DFT results

1. pair of Pt(111) electrodes separated by amorphous Al2O3, model's only Pt atom bonded to nine Pt and two Al in the electrode in a stack: PBEsol on r2SCAN geometries (remark: atoms' shifts narrowly missed their lab check; one small model of the interface) initial-state Pt 4f core-level shift relative to the average line inside the electrode -0.28 eV